DFT results

transition-state theory on optB88-vdW//r2SCAN+rVV10 run on H-passivated Si(100)-2×1 with each dimer atom bonded to one H, Mo(C6H6)2 adsorbed, 1.18 nm² cell (remark: not checked against measurements; a structure isn't fully relaxed) finished: Arrhenius activation energy of molecular desorption (250 °C) = 0.63 eV, log10 of the rate constant of molecular desorption in s⁻¹ (150 °C) = 8.8, log10 of the rate constant of molecular desorption in s⁻¹ (250 °C) = 10.3, log10 of the rate constant of molecular desorption in s⁻¹ (350 °C) = 11.2, log10 of the rate constant of molecular desorption in s⁻¹ (450 °C) = 11.9
HSE06 on r2SCAN+rVV10 geometries run on rutile TiO2 with 1 Mg for Ti and 1 O vacancy in 8 formula units, lowest arrangement found, (110) film clamped to the lattice of SnO2, space group P1 (remark: not checked against measurements; for one orientation of the dopants) finished: computed band gap = 3.97 eV
r2SCAN meta-GGA run on amorphous oxide of Ga and Zn in the atomic ratio 2:1, Ga atom (bonded to 5 O; to 4 O without the defect; 2.21 Å from the defect) at an O vacancy holding one H (charge -1; as H on metal; the missing O was bonded to 2 Ga and 1 Zn; nearest metals Ga at 1.4 Å, Zn at 1.5 Å, Ga at 2.1 Å, Zn at 3.1 Å and Ga at 3.3 Å) (remark: such values missed their lab check; a learned potential made the glass; metals trap two of the electrons, and in HSE06 such forms are almost never as stable as charge +1) finished: quadrupole coupling C_Q of ⁷¹Ga = -16.4 MHz, field-gradient asymmetry η = 0.47
PBE0-D3(BJ) run on gas-phase reaction Al(CH3)Br2 → AlBr2 + CH3 (remark: not checked against measurements) finished: reaction enthalpy at 298 K = 329.2 kJ/mol, reaction entropy at 298 K and 1 bar = 155 J/(mol K)
r2SCAN meta-GGA run on Al-doped polar orthorhombic HfO2 (Pca2₁) with Al on 6.25% of cation sites and charge-compensating vacancies on 1.56% of O sites, clamped to the polar phase's (001) plane at -1% biaxial strain, in its own lowest orientation, one quasi-random Hf30Al2O63 cell (remark: not checked against measurements) finished: energy relative to the polar Pca21 film = 0.0 meV per formula unit
LAK on r2SCAN geometries run on non-crystalline InGaZnO4 formed by cooling at 270 kelvin per picosecond, O atom (bonded to 1 In, 1 Ga and 1 Zn at 1.84 to 2.13 Å) (the lower in coupling of 2 such), defect-free, quenched sample 5 (remark: such values missed their lab check; a learned potential made the glass) finished: quadrupole coupling C_Q of ¹⁷O = 4.66 MHz
r2SCAN+rVV10 run on organosilicate glass (SiCOH) with one methyl group to three Si (modelled as Si30C10O55H30), reaction Si-O + H2O → Si-OH + H-O of one molecule with one Si-O bond, at one 1.63 Å bond picked for a low product, with the attacked Si bonded to 3 O and 1 C, and the leaving O to 2 Si at an angle of 151° to the bond, with the molecule beside it, before it reacts (remark: the glass is a bond-switching model) finished: Bader charge of the attacked Si = 3.14 e, Bader charge of the leaving O = -1.66 e, Bader charge of the molecule's O = -1.28 e, Bader charge of the transferred H = 0.63 e
PBEsol on HSE06 geometries run on 4H-SiC, pair made of a Si vacancy and C on the Si site, 4H polytype, charge -1, spin 3/2, on the hexagonal site of Si and the quasi-cubic site of Si, about Cs symmetry (remark: such values missed their lab check; not corrected for spin contamination; values under 150 MHz may be the supercell's) finished: zero-field splitting D (spin-spin part only) = 286 MHz, size of the zero-field splitting E (spin-spin part only) = 80 MHz
transition-state theory on HSE06-D3(BJ)//r2SCAN+rVV10 run on α-quartz SiO2(0001) surface with 9.7 geminal OH groups per nm², etch step (*O)2Si(OH)2 + HCOOH(g) → (*O)Si(OCHO)(OH)2 + *OH (HCOOH breaking the Si-O back bond), 1.44 nm² cell (remark: r2SCAN+rVV10 missed its lab check on barriers) finished: log10 of the rate of crossing the barrier in s⁻¹ (from the gas at 1 Torr, per free site, 25 °C) = -29.4, log10 of the rate of crossing the barrier in s⁻¹ (from the gas at 1 Torr, per free site, 250 °C) = -16.8, log10 of the rate of crossing the barrier in s⁻¹ (from the gas at 1 Torr, per free site, 600 °C) = -9.9, log10 of the rate constant of crossing the barrier in s⁻¹ (from the adsorbed state, 25 °C) = -27.3, log10 of the rate constant of crossing the barrier in s⁻¹ (from the adsorbed state, 250 °C) = -10.7, log10 of the rate constant of crossing the barrier in s⁻¹ (from the adsorbed state, 600 °C) = -1.9
HSE06 hybrid DFT run on HfSiO4 in I41/amd, Hf vacancy, net spin 0 μB at charge -2 and 1 μB at charge -3 (remark: a lower electronic state was found; one charge is never the lowest (negative U); such values missed their lab check) finished: relaxation energy (charge -2, from the geometry of charge -3) = 2.55 eV, relaxation energy (charge -3, from the geometry of charge -2) = 4.74 eV
scalar-relativistic ωB97M-V run on two-atom system of uncharged N and Ag in free space, lowest electronic state found, head-on collision, by centre-of-mass energy (remark: not checked against measurements) finished: distance of closest approach (at 1 eV) = 1.598 Å, distance of closest approach (at 3 eV) = 1.485 Å, distance of closest approach (at 10 eV) = 1.293 Å, distance of closest approach (at 30 eV) = 1.078 Å, distance of closest approach (at 100 eV) = 0.836 Å, distance of closest approach (at 300 eV) = 0.637 Å
scalar-relativistic ωB97M-V run on two-atom system of uncharged S and La in free space, lowest electronic state found, classical scattering by the repulsive part of the potential, by centre-of-mass energy (remark: not checked against measurements) finished: momentum-transfer cross section (at 100 eV) = 4.64 Å², momentum-transfer cross section (at 300 eV) = 2.77 Å², momentum-transfer cross section (at 1000 eV) = 1.36 Å², momentum-transfer cross section (at 3000 eV) = 0.657 Å²
r2SCAN ΔSCF on r2SCAN+rVV10 geometries run on bare (111)-oriented rhodium surface, F atom (bonded to 2 Rh of the surface) of reacted NF3 (split into N (on Rh) and 3 × F (on Rh)), coverage 1.01 per nm² (remark: not checked against measurements; other products may be lower) finished: core-level F 1s binding-energy shift (relative to F bonded to N in gaseous NF3, after adding the adsorbate-free surface's work function) = -7.23 eV, initial-state part of the F 1s shift (relative to F bonded to N in gaseous NF3, after adding the adsorbate-free surface's work function) = -2.95 eV, final-state (screening) part of the F 1s shift (relative to F bonded to N in gaseous NF3, after adding the adsorbate-free surface's work function) = -4.28 eV
r2SCAN ΔSCF on r2SCAN+rVV10 geometries run on clean C54 TiSi2(001) surface (remark: its lab check passed, but had no case like this; the thin slab distorts; the surface is metastable, as it has a lower form) finished: core-level Si 2p3/2 binding energy (interior line, in the bulk, from the Fermi level, calibrated to one measured line) = 98.97 eV
rev-vdW-DF2//r2SCAN+rVV10 run on amorphous Si3N4 with 4.3 NH2 and 4.3 NH per nm², reaction [C4H7O2]* + MoCl5 → Cl* + [C4H7O2]MoCl4 at a full inhibitor layer of butanoic acid (bound by nPrCOOH + NH2* → C4H7O2* + NH3; 4.3 per nm²), 1.16 nm² cell (remark: not checked against measurements; a structure isn't fully relaxed; from a constrained structure, not a true saddle; its edge-sharing tetrahedra may be unusually reactive; its electronic state is in doubt; one patch of a glass that a learned potential made; other bonds change too; the slab has a lower form) finished: activation barrier (from the adsorbed state) = 4.26 eV
ωB97M-V//ωB97X-D3(BJ) run on reactant complex (RC) for AlF3 + (CH3)2NNH2 → Al(CH3N(CH3)NH)F2 + HF (protolysis, gas phase), singlet (remark: not checked against measurements) finished: enthalpy at 298 K relative to the separated reactants = -185.7 kJ/mol
RPBE//rev-vdW-DF2 run on the reaction Co(CO)3(NO)(g) + 2 SiH3N(CH3)2(g) → CoSi2(s) + CH3NCH2(g) + HCN(g) + 4 CO(g) + 6 H2(g) + 1/2 N2(g) (remark: this method missed its lab check, putting depositions too far uphill) finished: electronic reaction energy = 3.96 eV, reaction free energy with each gas at 1 bar (200 °C) = -2.95 eV, reaction free energy with each gas at 1 bar (300 °C) = -4.15 eV, reaction free energy with each gas at 1 bar (400 °C) = -5.36 eV
r2SCAN on r2SCAN+rVV10 geometries run on hydroxylated monoclinic HfO2(-111), with 2.3 terminal OH and 2.3 bridging OH per nm², intact adsorbed HfI4, coverage 0.76 per nm² (remark: at best metastable, as a reacted form is lower; a bond of the surface opens) finished: shift of the vacuum level by the adsorbate (relative to the adsorbate-free surface) = 0.38 eV
optB88-vdW//rev-vdW-DF2 run on SiI3CH3* on Si-terminated t-WSi2(112) (remark: the same calculation in rev-vdW-DF2 missed its lab check) finished: adsorption energy (negative if bound) = -0.89 eV, formation energy (against CH4(g), SiH4(g), HI(g) and H2(g)) = -2.90 eV
HSE06 at r2SCAN's lattice run on zinc-blende GaAs in F-43m, pair made of H in an interstitial position and H in an interstitial position, charge 0, Cs but nearly D2d symmetry, local vibrational mode: the highest of 4, mainly a stretch of H-H finished: harmonic wavenumber (64-site cell, one k-point) = 4128 cm-1
B2GP-PLYP-D3(BJ)//ωB97X-D3(BJ) run on gas-phase EI fragmentation pathway TiCl3(NSi2H6) + e⁻ → [TiCl3]⁺ + NSi2H6 + 2e⁻ (remark: not checked against measurements) finished: thermochemical threshold energy at 0 K = 12.88 eV
HSE06 hybrid DFT run on wurtzite InN in P63mc, Si on In's site finished: distance from the Si atom to its nearest neighbour, N (charge +1) = 1.81 Å, displacement of the Si atom from the lattice site (charge +1) = 0.01 Å
ωB97X-D3(BJ) run on the gas-phase addition RuO4 + H2 → RuO2(OH)2 finished: H-H distance (broken bond, in the product) = 3.11 Å, H-H Mayer bond order (broken bond, in the product) = 0.00, H-O distance (new bond in the product) = 0.97 Å, Hirshfeld charge on the Ru in the product = 0.89 e
ωB97X-V run on transition state for gas-phase ligand exchange between WCl6 and Zn(C2H5)2 to give W(C2H5)Cl5 and Zn(C2H5)Cl, singlet path finished: magnitude of the imaginary frequency = 106 cm-1, W-Zn distance (additional bond between the two reactants) = 3.15 Å, W-Zn Mayer bond order (additional bond between the two reactants) = 0.14, total Hirshfeld charge on the first reactant's atoms = 0.01 e
PBE0-D3(BJ)//ωB97X-D3(BJ) run on gas-phase dissociative ionization e⁻ + AlMe2(NMe2) → AlMe(NMe2)⁺ + CH3 + 2 e⁻ (remark: not checked against measurements) finished: thermochemical threshold energy at 0 K = 9.74 eV
GGA-PBEsol run on BN in F-43m, F on N's site, charge +2 finished: on-site force constant of F (in any direction) = 9.4 eV/Å²
ωB97X-D3(BJ) run on gaseous SiF(OMe)3⁺, doublet, cation of: fluorotrimethoxysilane finished: zero-point energy = 3.521 eV
PBE0-D3(BJ)//ωB97X-D3(BJ) run on gaseous GaI2, name: gallium diiodide (remark: not checked against measurements; probably a little low, as the bonds to iodine come out too short) finished: vertical electron affinity = 2.37 eV, anion vertical detachment energy = 3.36 eV
harmonic transition-state theory on optB88-vdW//rev-vdW-DF2 run on reaction CH2C(C)O* + O* → CHC(C)O* + OH* on the Mo(111) surface (remark: the same calculation in rev-vdW-DF2 missed its lab check on barriers; the barrier may be too low, as DFT didn't follow the whole path) finished: log10 of the forward rate constant in s⁻¹ (200 °C, per site at unit coverages) = -0.3, log10 of the forward rate constant in s⁻¹ (300 °C, per site at unit coverages) = 2.0, log10 of the forward rate constant in s⁻¹ (400 °C, per site at unit coverages) = 3.6, log10 of the backward rate constant in s⁻¹ (300 °C, per site at unit coverages) = 6.5
HSE06 on r2SCAN geometries run on amorphous oxide of In and Zn in the atomic ratio 1:3, defect-free (remark: such values missed their lab check; a learned potential made the glass) finished: mean size of the quadrupole coupling C_Q of ¹⁷O (mean over 4 quenched samples) = 2.51 MHz, mean size of the quadrupole coupling C_Q of ¹⁷O (lowest of 4 quenched samples) = 2.43 MHz, mean size of the quadrupole coupling C_Q of ¹⁷O (highest of 4 quenched samples) = 2.69 MHz, scatter (1σ) of the mean size of the quadrupole coupling C_Q of ¹⁷O (over 4 quenched samples) = 0.12 MHz, mean size of the quadrupole coupling C_Q of ⁶⁷Zn (mean over 4 quenched samples) = 21.1 MHz, mean size of the quadrupole coupling C_Q of ⁶⁷Zn (lowest of 4 quenched samples) = 20.2 MHz
r2SCAN+rVV10//PBE0-D3(BJ) run on the gas-phase reaction CH2CHCHCH2 → CH2CHCCH2 + H finished: reaction enthalpy at 298 K = 389.4 kJ/mol
r2SCAN meta-GGA run on N_O in amorphous In-Ga-Zn-O (In:Ga:Zn = 1:1:2), charge -1, as a nitride ion, with N bonded to Zn at 1.91 Å, Zn at 1.96 Å, Ga at 1.97 Å, In at 2.08 Å (remark: a learned potential made the glass) finished: highest harmonic wavenumber of the defect's atoms, with the host held = 694 cm-1, Bader charge of that N = -1.53 e